We ran PET-MAD-S 1.6 (machine-learned potential) on orthorhombic ZnCu₂Au (space group Pmmm) and found that its K0 is 124 GPa.